formula; space group; functional; formation energy [eV/atom]
Li₂BaF₄; P6₃22; r²SCAN; -3.52